Calculations on AlInSi2Te6 in P312 with MACE-MPA-0+D3(BJ) (machine-learned potential) yield a mean atomic volume of 29.9 Å³ per atom.